Hf₀.₅Zr₀.₅O₂:Ce (Pca2₁, Ce on 12.5% of cation sites), (111) film, biaxial strain ε = 0%, one quasi-random cation arrangement in a Hf₁₄Zr₁₄Ce₄O₆₄ cell | PBEsol (remark: not checked against measurements) | a-axis lattice parameter: 5.271 Å | lattice parameter b: 5.093 Å | c-axis lattice constant: 5.121 Å
amorphous 3:1:1 indium-gallium-zinc oxide, O atom (bonded to 2 In, 1 Ga and 1 Zn at 1.94 to 2.21 Å), quenched structure 2, no defects | HSE06 on r2SCAN geometries (remark: such values missed their lab check; a learned potential made the glass) | electric quadrupole coupling constant C_Q of the O-17 nucleus: 1.77 MHz
clean (100) surface of TiN, reaction [C5H4N]* + Mo(PhEt)2 → [C5H4N]Mo(PhEt)* + PhEt (Mo(PhEt)2 = bis(ethylbenzene)molybdenum) at a full inhibitor layer of pyridine (bound by pyridine → C5H4N* + ½ H2; 4.5 per nm²), less one molecule per cell,, supercell area 1.78 nm², p_gas = 10 Pa | transition-state theory on optB88-vdW//r2SCAN+rVV10 (remark: not checked against measurements; from a constrained structure, not a true saddle; with estimated vibrations) | decadic logarithm of the rate coefficient in s⁻¹ for reaction out of the adsorbed state at 250 °C: -10.7
bare monoclinic HfO2(-111), ordered monolayer of the thiol C6H5F9S (R-SH → RS* + H*, R = 1H,1H,2H,2H-perfluorohexyl, H* on a surface anion), 3.44 molecules per nm², 3 per cell | optB88-vdW on rev-vdW-DF2 geometries (remark: this kind of calculation missed its lab check; such changes were mostly too negative; protons moved, so the layer isn't quite the equation's product) | work function shift ΔΦ on coating (vacuum-level step, excluding band bending): 0.16 eV
an isolated pair of neutral Cu and Hf atoms, lowest electronic state found, spin-unrestricted | scalar-relativistic r2SCAN | net number of unpaired electrons at 1.4 Å: 3 | net number of unpaired electrons at 1.5 Å: 3 | net number of unpaired electrons at 1.6 Å: 3 | net number of unpaired electrons at 1.8 Å: 3
amorphous In-Ga oxide (In:Ga = 2:1), O atom (bonded to 3 Ga; 2.64 Å from the defect) at an O vacancy (charge +2; the missing O was bonded to 3 In and 1 Ga; nearest metals Ga at 2.1 Å, In at 2.2 Å, In at 2.6 Å, In at 2.6 Å and Ga at 3.3 Å) | r2SCAN (remark: not checked against measurements; a learned potential made the glass; without the cell's charged background, about 0.2 eV higher per unit of positive charge; with the core hole its sign may differ) | O 1s XPS binding energy shift (initial-state approximation) referenced to the mean of all O sites in the defect-free film: 0.13 eV | initial-state ΔBE(O 1s) vs. the same atom without the defect: 0.42 eV
ZrO2 [P42/nmc], Ce on Zr's site | HSE06 (remark: not checked against measurements) | 0–0 transition energy for hole capture starting from charge state -1: 3.69 eV | lattice reorganization energy λ (h⁺ capture, initial q = -1): 1.03 eV | mean phonon energy ħω for hole capture at q = -1: 72 meV | lower bound to the Huang-Rhys S factor for hole capture at a centre in charge state -1: 14.3 | crossing-point barrier for nonradiative multiphonon hole capture by the center in charge state -1: 1.74 eV | luminescence peak if a centre of charge -1 captures a hole radiatively: 2.67 eV
amorphous InGaZnO4 of low density (5.53 g/cm³), Zn atom (bonded to 4 O; 2.42 Å from the defect) at interstitial H (charge -1; as a hydroxyl; nearest metals Zn at 2.3 Å, Zn at 2.4 Å, Ga at 3.0 Å, In at 3.0 Å and Zn at 3.0 Å) | HSE06 on r2SCAN geometries (remark: such values missed their lab check; a learned potential made the glass; metals trap two of the electrons, and in HSE06 such forms are almost never as stable as charge +1; includes a lasting rearrangement of the glass; the sign means little, as η is near 1) | ⁶⁷Zn C_Q: 3.9 MHz
Cu [Fm-3m], in uniaxial strain normal to (111), lateral lattice held | r2SCAN (remark: past the first instability in r2SCAN) | in-plane normal stress in the [11̄0] direction at the highest stress (tensile positive, compressive negative): 9.51 GPa | in-plane normal stress component orthogonal to [11̄0] at the stress maximum (positive if tensile): 9.51 GPa | shortest interatomic distance d(Cu–Cu) at the highest stress for pairs that were neighbours before straining: 2.53 Å | largest separation of initially neighboring copper atoms at the highest stress reached: 2.89 Å
a shorted capacitor of wurtzite Al0.67Sc0.33N (0001) between Ti-ended TiN(111) electrodes, 8 cation planes thick, ordered alloy with zigzag chains of the rarer cation, rock-salt TiN strained to fit the film, single domain, with 1/3 N added for each outermost cation at its top interface, polarized away from the top interface, planes counted from the interface that the polarization points away from | r2SCAN+rVV10 (remark: not checked against measurements; the electrode is strained by up to 5.6%; an interface reacted) | average cation Bader charge in cation layer 1: 2.14 e | average cation Bader charge in cation layer 2: 2.21 e | average cation Bader charge in cation layer 3: 2.23 e | average cation Bader charge in cation layer 4: 2.23 e | average cation Bader charge in cation layer 5: 2.22 e | average cation Bader charge in cation layer 6: 2.22 e
MoH₂* → MoH* + H* on Mo(111) | r2SCAN+rVV10//rev-vdW-DF2 (remark: this method puts whole depositions too far uphill) | surface reaction energy ΔE, each adsorbate in its own cell: 0.14 eV
free pair of neutral palladium and mercury atoms, lowest electronic state found, classical scattering, repulsive part of the potential, Hg projectile on a stationary Pd target, lab-frame energy | scalar-relativistic r2SCAN (remark: not checked against measurements) | cross-section for nuclear stopping at an energy of 288 eV: 736 eV Å² | cross-section for nuclear stopping at an energy of 865 eV: 1440 eV Å² | cross-section for nuclear stopping at an energy of 2885 eV: 2760 eV Å² | cross-section for nuclear stopping at an energy of 8655 eV: 4680 eV Å²
amorphous In-Ga-Zn oxide (In:Ga:Zn = 1:2:1), O atom (bonded to 2 In and 1 Ga at 1.86 to 2.16 Å), defect-free, quenched sample 2 | HSE06 on r2SCAN geometries (remark: such values missed their lab check; a learned potential made the glass) | electric quadrupole coupling constant C_Q of the O-17 nucleus: 5.37 MHz
substitutional N at the O site in a-InGaZnO with In:Ga:Zn = 1:3:2, where the removed O had bonds to Ga (1.85 Å), In (2.06 and 2.12 Å) and Zn (2.47 Å) | DD-PBE0 (remark: a learned potential made the glass; not checked against measurements, and a related check on crystals missed; a single hole may be bound too weakly; one site in one model) | effective electron–electron correlation energy U: 0.83 eV
monolayer 1T-HfSe₂ (free-standing) containing O₂_Se | HSE06 (remark: a shallow level, mostly set by the cell's size; depends on the cell's size; one charge is never the lowest in HSE06 (negative U); such values missed their lab check) | (2−/−) thermodynamic transition level above the valence band edge: 0.51 eV | (2−/−) thermodynamic transition level below the conduction band edge: 0.85 eV | vacuum-referenced (-1/-2) charge transition level: -5.63 eV
Ge-substituted anatase TiO₂ (5 Ge on Ti sites per 8 formula units), single stress-free SQS cell, P2 | r2SCAN+rVV10 (remark: not checked against measurements) | ECoN(Ge): 6 | maximum Ge displacement from the ideal position: 0.04 Å | maximum O displacement from the ideal position: 0.06 Å